Simulation summary

Crystal, System, Theory, Remark, Change in adsorption energy relative to the clean surface (positive = weaker binding) [eV]
MoO2Br2 on O-precovered Mo(321) (10.8 O/nm²), simulation cell of 1.11 nm² in the surface plane, rev-vdW-DF2, "this method missed its lab check on clean surfaces; the layer rearranges into a higher form than its reference, and a lower one may exist; an adsorbed state may be short-lived; it may split as it lands", 3.06
H2O adsorbed on Ru(0001) precovered with 1.3 dmbd per nm², "1.59 nm² cell, dmbd: 2,3-dimethylbutadiene", RPBE//rev-vdW-DF2, the same calculation in rev-vdW-DF2 missed its lab check on clean surfaces; the clean surface's cell may differ in width, 0.03
(CH3)3CNH2/Ir(111) with 3.1 acac nm⁻² preadsorbed, "1.61 nm² cell, acac: acetylacetonate", optB88-vdW//rev-vdW-DF2, "the same calculation in rev-vdW-DF2 missed its lab check on clean surfaces; the layer rearranges into a higher form than its reference, and a lower one may exist; the layer has a lower arrangement that the search missed; the search may have missed a lower arrangement of the layer; the clean surface's cell may differ in width", 1.18
COOH* on Rh(111) with C5H5 preadsorbed at 1.9 nm⁻², simulation cell of 1.57 nm² in the surface plane, r²SCAN+rVV10//rev-vdW-DF2, the same calculation in rev-vdW-DF2 missed its lab check on clean surfaces; the slab's lower magnetic state isn't used; the clean surface's cell may differ in width, -0.11